DFT results

amorphous mixed oxide of indium, gallium and zinc in the atomic proportions 1:1:4, O atom (neighbours Ga at 1.94 Å (which has 4 O), Zn at 1.97 Å (4 O), Zn at 2.06 Å (4 O), Zn at 2.13 Å (4 O); 2.93 Å from the defect) at an O vacancy holding one H (charge +1; as H on metal; the missing O was bonded to 1 Ga and 2 Zn; nearest metals Ga at 1.8 Å, Zn at 2.1 Å, Zn at 2.8 Å, Zn at 3.2 Å and Zn at 3.3 Å); DFT-r2SCAN (remark: not checked against measurements; a learned potential made the glass; without the cell's charged background, about 0.2 eV higher per unit of positive charge; with the core hole its sign may differ); initial-state O 1s binding-energy shift (relative to its element's mean in the defect-free film): 0.54 eV; initial-state O 1s binding-energy shift (relative to the same atom without the defect): 0.41 eV